Compound & Symmetry & System & Functional & Remark & (+2/+1) level relative to the valence band maximum [eV] & (+2/+1) level's depth below the conduction band minimum [eV] \\
\hline
alpha-Al2O3 & R-3c & interstitial Au, net spin 1 μB at charge +2 and 0 μB at charge +1 & DD-r²SCAN & the same atoms are lower as another defect; it has rearranged away from the named sites & 3.90 & 6.25 \\